First-principles data

At the HSE12s level, rhombohedral ordered In0.75Al0.25As (No. 160) (+0.8% [11-20] uniaxial strain) shows a computed band gap of 0.9 eV.
According to DFT-PBEsol, tetragonal Ba2F6Mg (No. 139) ((001) biaxial strain, ε∥ = +1.5%, ε⊥ = 0) has an energy relative to the unstrained cell of 3.209 meV/atom and a mean in-plane stress, positive in tension of 2.251 GPa.
At the DFT-PBEsol level, trigonal Mo6Ta2Zr (No. 162) shows an energy of formation of -0.1 eV per atom.
At the DFT-PBEsol level, Hf2TiTaN (P4/mmm) shows a lattice constant a of 4.445 Å, a lattice constant c of 4.067 Å, a density of 12.39 g/cm³ and a mean distance to the nearest neighbour of 2.305 Å.
At the SevenNet-l3i5 (machine-learned potential) level, rhombohedral Al2AsIn3Sb4 (No. 160) shows a volume of 33 Å³ per atom.
At the PBEsol+D3(BJ) level, tetragonal CdCsLiTe2 (No. 119) shows a mean electron mass of 0.16 electron masses.
According to DFT-PBEsol, triclinic Bi3InO12Sb4 (No. 1) (remark: doubtful: the cell and its end members may not have kept one structure) has an energy of mixing from BiSbO3 and InSbO3 in the Pna21 structure of 12.13 meV/atom.
According to DFT-r2SCAN, orthorhombic O5PbTi2 (No. 59) has a longest distance from Ti to its first shell of neighbours of 2.021 Å.